1. α-In$_{2}$Se$_{3}$-type Ga$_{2}$S$_{3}$ monolayer, at -2% biaxial strain, in a form with sixfold metals and the middle anion moved along a lattice vector, on the polar form's lattice: DFT (PBEsol) (remark: not checked against measurements) energy relative to the polar form 99.86 meV per 5-atom cell
2. α-In$_{2}$Se$_{3}$-type Ga$_{2}$Se$_{3}$ monolayer, at +4% biaxial strain, in a form that is polar, but stacked as AbBaC, on the polar form's lattice: r2SCAN+rVV10 (remark: not checked against measurements) energy relative to the polar form 2.85 meV per 5-atom cell
3. an α-In2Se3-type monolayer of In2S3, at +2% biaxial strain, in a form that is polar, but stacked as AbBaC, on the polar form's lattice: DFT (r2SCAN) (remark: not checked against measurements) energy relative to the polar form 3.30 meV per 5-atom cell
4. monolayer α-In$_{2}$Se$_{3}$, at +1% biaxial strain, in a form with sixfold metals and the middle anion centred (AbCaB), on the polar form's lattice: DFT (LDA) (remark: not checked against measurements) energy relative to the polar form 83.46 meV per 5-atom cell